Computed values

r²SCAN run on Ag2CuPO4(112) surface (space group P1) finished: surface energy = 0.49 J m⁻²
r²SCAN run on nickel palladium germanide (NiPdGe) (space group Pnma), (112)-oriented surface, NSP calculation finished: surface energy = 1.45 J m⁻²
r²SCAN run on HfGe2O6(010) surface (space group Pbcn) finished: surface energy = 1.49 J m⁻²
r²SCAN run on potassium vanadium oxide (K3V5O14) (space group P31m), (11-21)-oriented surface (remark: perhaps lowered by a distortion) finished: surface energy = 0.51 J m⁻²
r²SCAN run on Mn3Ge5Br16(001) surface (space group Cm) finished: surface energy = 0.08 J m⁻²
r²SCAN run on Ti-Nb-Ir compound TiNbIr2 (space group P4/mmm), (101)-oriented surface finished: surface energy = 2.62 J m⁻²
r²SCAN run on Ga2TeS2(201) surface (space group Cc) finished: surface energy = 0.26 J m⁻²
r²SCAN run on ZrAl3-type Pd3In(116) surface finished: surface energy = 1.47 J m⁻²
DFT-LDA run on Ca-Ga compound CaGa5 (space group P6/mmm), (10-10)-oriented surface finished: surface energy = 0.64 J m⁻²
r²SCAN run on Ti3MnCo4 (space group R-3m), (0001) surface finished: surface energy = 2.76 J m⁻²
r²SCAN run on LaNi2Rh3 (space group P6/mmm), (11-21) surface, no spin finished: surface energy = 1.93 J m⁻²
r²SCAN run on erbium platinum silicide (ErPt2Si2) (space group P4/nmm), (100)-oriented surface finished: surface energy = 1.42 J m⁻²
r²SCAN run on parkerite-type Rh3Bi2S2(001) surface finished: surface energy = 0.20 J m⁻²
r²SCAN run on Mn-Ga compound Mn5Ga (space group C2/m), (011)-oriented surface finished: surface energy = 1.60 J m⁻²
r²SCAN run on HoMgCd (space group P-62m), (10-11) surface finished: surface energy = 1.16 J m⁻²
r2SCAN+rVV10 run on lead actinium telluride (PbAc4Te3) (space group I4/mmm), (101)-oriented surface finished: surface energy = 0.81 J m⁻²
r2SCAN+rVV10 run on Mg3Te2Se(22-1) surface (space group Cc) finished: surface energy = 0.62 J m⁻²
r²SCAN run on Zr-Zn-Ga compound Zr2Zn3Ga (space group Fmmm), (010)-oriented surface finished: surface energy = 1.83 J m⁻²
r2SCAN+rVV10 run on Ag2Ga2SeS3 (space group C2), (11-1) surface finished: surface energy = 0.56 J m⁻²
DFT-LDA run on Ti-Pt-Zn compound TiPtZn2 (space group Fm-3m), (311)-oriented surface (remark: perhaps lowered by a distortion) finished: surface energy = 1.82 J m⁻²
r²SCAN run on bismuth manganese fluoride (Bi11MnF36) (space group C2), (31-2)-oriented surface (remark: perhaps lowered by a distortion) finished: surface energy = 0.45 J m⁻²
r2SCAN+rVV10 run on sodium zinc tin oxide (Na2ZnSnO4) (space group Pc), (010)-oriented surface finished: surface energy = 0.71 J m⁻²
r²SCAN run on Mo-Ru compound MoRu3 (space group P63/mmc), (0001)-oriented surface finished: surface energy = 2.54 J m⁻²
r²SCAN run on Sc2PdAl8 (space group P4/mmm), (112) surface finished: surface energy = 1.41 J m⁻²
r2SCAN+rVV10 run on Ca3SbBr3(110) surface (space group Pm-3m) finished: surface energy = 0.56 J m⁻²
r2SCAN+rVV10 run on Cu2SeBr(112) surface (space group I-42d) finished: surface energy = 0.40 J m⁻²
r²SCAN run on calcium vanadium oxide (CaV2O6) (space group C2/m), (110)-oriented surface finished: surface energy = 0.67 J m⁻²
r2SCAN+rVV10 run on magnesium manganese telluride (MgMnTe2) (space group P-4m2), (001)-oriented surface finished: surface energy = 0.56 J m⁻²
r²SCAN run on Mg16SeS15(110) surface (space group I-43m) finished: surface energy = 0.66 J m⁻²
r2SCAN+rVV10 run on Cd5TeSe4 (space group R3m), (11-26) surface finished: surface energy = 0.52 J m⁻²
r²SCAN run on CsCl-type LuCd(100) surface finished: surface energy = 1.34 J m⁻²
r²SCAN run on Nd-Mn-Ir compound Nd2Mn4Ir13 (space group R3m), (10-11)-oriented surface finished: surface energy = 2.04 J m⁻²